Within RPBE//r2SCAN+rVV10, the reaction HF(g) → HF(surface, split or whole) on 4H-SiC(11-20) with 11.2 HF nm⁻² adsorbed on the initially clean surface (1.07 nm² cell) (remark: r2SCAN+rVV10 missed its lab check on metals; a rebuilt layer, which a real surface needn't reach) is found to have a mean reaction energy (from zero up to this coverage) of -2.60 eV and a mean reaction energy (from 7.5 per nm² up to this coverage) of -1.00 eV. The reaction Cl(g) → Cl(surface) on Cl/Si(111), coverage 10.4 Cl nm⁻², adsorbed on the clean 2×2 adatom/rest-atom reconstruction (1.53 nm² cell) was studied in RPBE//r2SCAN+rVV10 (remark: r2SCAN+rVV10 missed its lab check on metals; a rebuilt layer, which a real surface needn't reach), where its mean reaction energy (from zero up to this coverage) equals -3.29 eV.